RPBE predicts that an ordered alloy with titanium at a site fraction x = 1/16 on the tungsten sublattice of W in Im-3m, cubic (neutral W15Ti supercell, space group Pm-3m, uniaxial tension along [100], transverse stresses relaxed) has a tensile stress (true) at 1% extension of 3.79 GPa, a tensile stress (true) at 2.5% extension of 9.01 GPa, a tensile stress (true) at 5% extension of 16.1 GPa, a tensile stress (true) at 7.5% extension of 21.4 GPa, a tensile stress (true) at 10% extension of 25.0 GPa and a tensile stress (true) at 12.5% extension of 27.4 GPa.